HLE17 run on CaZrCo2 in P4/mmm finished: net magnetization = 0.23 μB per atom
r2SCAN run on TiSi2C3 in P6_3mc, +3% uniaxial strain parallel to [0001] (remark: without LO-TO splitting) finished: ω_max(Γ) = 830 1/cm